Computed values

rutile stannic oxide, Sn vacancy complexed with a substitutional F impurity at the O site, charge -2, spin 1/2, about C1 symmetry, nucleus: Sn with 6 O at 1.93 to 2.12 Å, 2.1 Å from the atom with the most spin | HSE06 (remark: the isotropic part lacks core polarization) | principal ¹¹⁹Sn hyperfine value (smallest in size): 153 MHz | principal ¹¹⁹Sn hyperfine value (middle in size): 154 MHz | principal ¹¹⁹Sn hyperfine value (largest in size): 172 MHz